Computed values

HSE06 gives tetragonal lanthanum rhodium gallium silicide LaRhGa4Si2 (P4/mmm) a density of states within about 0.2 eV of the Fermi energy of 0.253 states/eV per atom.

v2-sregTM predicts that hexagonal vanadium gallium boride V2GaB (P6_3/mmc) (on the lattice of V2GaC) has a density of states within about 0.2 eV of the Fermi energy of 0.325 states/eV per atom.

LDA gives orthorhombic cobalt monoboride (CoB) (Pnma) (-0.75% biaxial strain in the (100) plane) a density of states within about 0.2 eV of the Fermi energy of 0.246 states/eV per atom.

r2SCAN predicts that hexagonal TaAl2 intermetallic (P6_422) has a density of states within about 0.2 eV of the Fermi energy of 0.600 states/eV per atom.

PBEsol predicts that orthorhombic MnFeCo2Pt4 intermetallic (Pmm2) has a density of states within about 0.2 eV of the Fermi energy of 0.902 states/eV per atom, a spin polarisation in the vicinity of the Fermi level of -7.68 % and a maximum local spin moment of 3.520 μB.

rVV10 predicts that NiNb2S4Se2 (C2/m) (+2.4% shear strain between [001] and [010]) has a density of states within about 0.2 eV of the Fermi energy of 0.201 states/eV per atom, a strain energy of 0.700 meV atom⁻¹ and a shear stress component of 0.457 GPa.

r2SCAN predicts that rhombohedral calcium molybdenum fluoride CaMoF6 (R-3m) (on the lattice of SrMoF6) has a density of states within about 0.2 eV of the Fermi energy of 0.711 states/eV per atom, a spin polarisation in the vicinity of the Fermi level of 100 % and a maximum local spin moment of 1.742 μB.

HSE06 gives orthorhombic BaSr2Cu4 intermetallic (Immm) (on the lattice of BaSr2Ag4) a density of states within about 0.2 eV of the Fermi energy of 0.417 states/eV per atom.

rev-vdW-DF2 predicts that orthorhombic vanadium telluride VTe3 (Cmcm) (at 0.5 GPa) has a density of states within about 0.2 eV of the Fermi energy of 0.529 states/eV per atom.

PBEsol gives hexagonal palladium sulfide (PdS) (P6_3/mmc) a density of states within about 0.2 eV of the Fermi energy of 0.457 states/eV per atom, an average v_F of 4.101 10⁵ m/s, an elastic stiffness coefficient c11 of 152.0 GPa, an elastic stiffness coefficient c12 of 157.0 GPa, an elastic stiffness coefficient c13 of 125.0 GPa and an elastic stiffness coefficient c33 of 229.4 GPa.

r2SCAN gives PdAu (R-3m) (+3% biaxial strain in the (11-20) plane, other dimensions held) a density of states within about 0.2 eV of the Fermi energy of 0.641 states/eV per atom, an average v_F of 5.103 10⁵ m/s, a strain energy of 30.93 meV atom⁻¹ and a ⟨σ_∥⟩ (tension positive) of 9.286 GPa.

r2SCAN predicts that tetragonal Ni2Cu2Al3 intermetallic (I4mm) (-1.2% biaxial strain in the (001) plane) has a density of states within about 0.2 eV of the Fermi energy of 0.319 states/eV per atom, a strain energy of 1.291 meV atom⁻¹ and a ⟨σ_∥⟩ (tension positive) of -1.400 GPa.

HSEsol gives monoclinic Y3Ru2Zn4 intermetallic (C2/m) a density of states within about 0.2 eV of the Fermi energy of 0.413 states/eV per atom.

PBEsol predicts that monoclinic iron manganese oxide FeMnO3 (P2_1/m) (at 12 GPa) has a density of states within about 0.2 eV of the Fermi energy of 0.434 states/eV per atom and a maximum local spin moment of 3.611 μB.

r2SCAN+rVV10 predicts that orthorhombic CoGaAl2 intermetallic (Cmcm) (-3% biaxial strain in the (010) plane) has a density of states within about 0.2 eV of the Fermi energy of 0.303 states/eV per atom, a strain energy of 16.71 meV atom⁻¹ and a ⟨σ_∥⟩ (tension positive) of -6.922 GPa.

HSE06 predicts that monoclinic yttrium disilicide (YSi2) (C2/m) has a density of states within about 0.2 eV of the Fermi energy of 0.143 states/eV per atom, an isotropic shear modulus μ (Hill approximation) of 62.13 GPa, a Young's modulus (Voigt–Reuss–Hill average) of 153.0 GPa, a relative energy E_rel (reference: I41/amd structure) of -39.43 meV atom⁻¹, a Poisson's ratio ν_H in the Hill approximation of 0.231 and a longitudinal wave speed c_L in a polycrystal of 6.584 km s⁻¹.

r2SCAN+D3(BJ)-ATM predicts that monoclinic hafnium nitride Hf4N3 (C2/m) (-3% biaxial strain in the (001) plane) has a density of states within about 0.2 eV of the Fermi energy of 0.333 states/eV per atom, a strain energy of 33.45 meV atom⁻¹ and a ⟨σ_∥⟩ (tension positive) of -14.10 GPa.

PBEsol gives tetragonal In5CN4 (I4/m) a density of states within about 0.2 eV of the Fermi energy of 0.451 states/eV per atom.

PBEsol predicts that mitrofanovite Pt3Te4 has a density of states within about 0.2 eV of the Fermi energy of 0.323 states/eV per atom.

MS2 predicts that fcc aluminum has a density of states within about 0.2 eV of the Fermi energy of 0.386 states/eV per atom and an average v_F of 15.04 10⁵ m/s.

HSE06 gives NiPdSn2 (P21/m) a density of states within about 0.2 eV of the Fermi energy of 0.295 states/eV per atom.

MS-B86bl predicts that hexagonal Ni3In intermetallic (P6_3/mmc) has a density of states within about 0.2 eV of the Fermi energy of 0.788 states/eV per atom, a spin polarisation in the vicinity of the Fermi level of -56.90 % and a maximum local spin moment of 0.310 μB.

PBEsol predicts that trigonal HfTa6Nb2 intermetallic (P-3m1) has a density of states within about 0.2 eV of the Fermi energy of 1.336 states/eV per atom.

PBEsol gives Ba2LiAg3Al4 (P-4m2) (on the lattice of Ba2LiAg3Sn4) a density of states within about 0.2 eV of the Fermi energy of 0.797 states/eV per atom.